Computed values

Compound & Space group & Case & Method & Remark & Result \\
\hline
tetragonal YAu2Si2 & I4/mmm, no. 139 & - & HSE06 & not checked against measurements & ballistic conductance per unit area across the (001) plane 0.410 ×10¹⁵ S/m²; ballistic conductance per unit area across the (100) plane 0.406 ×10¹⁵ S/m²; ballistic conductance per unit area across the (110) plane 0.396 ×10¹⁵ S/m²; ballistic conductance per unit area across the (101) plane 0.416 ×10¹⁵ S/m²; ballistic conductance per unit area across the (111) plane 0.404 ×10¹⁵ S/m²; average Sharvin conductance per unit area over all plane orientations 0.416 ×10¹⁵ S/m² \\
orthorhombic ScCoB4 & Pbam, no. 55 & r2SCAN structure, axes c < a < b & PBEsol & - & ballistic conductance per unit area across the (111) plane 0.408 ×10¹⁵ S/m² \\